Simulation summary

a vacant O site with hydrogen introduced, located close to where amorphous Al2O3 meets the (001) face of bixbyite In2O3 (5.2 angstroms inside the Al2O3 (amorphous) from interface 1) was studied in HISS (remark: one site in one model; one charge is only metastable; the passivant doesn't stay bonded at the defect; includes a wider rearrangement of the stack; the same calculation in HSE06 missed its lab check), where its E(+3/+2) − E_V in bixbyite In2O3 equals 6.72 eV and its E(+3/+1) − E_V in bixbyite In2O3 equals 4.19 eV.